First-principles data

HSE gives interstitial carbon near the 4H-SiC(1-100)/SiO2 interface (in a-SiO2, 1.2 Å from interface 2, nearest neighbours 1 C + 3 Si (q = +2) and 4 Si (q = -2)) (remark: one site in one model; the defect moves or rebonds away from this site; this method missed its lab check) an isotropic C-13 hyperfine coupling of the atom with the most spin (charge state +1) of 79.0 MHz.